monoclinic W<sub>3</sub>SeS<sub>4</sub>Te in #8
functional: r²SCAN+D3(BJ)
enthalpy of formation: -0.76 eV/atom